Simulation summary

CH* decomposition to C* and H* over oxygen-covered Mo(110) (10.7 O adatoms per nm²), 1.12 nm² cell; rev-vdW-DF2 (remark: this method missed its lab check on clean surfaces' barriers; the layer rearranges into a lower form than its reference; the layer has a lower arrangement that the search missed; the layer rearranges into a higher form than its reference, and a lower one may exist); E$_{a}$ of the reverse step, with the products adsorbed apart as the reference: 1.08 eV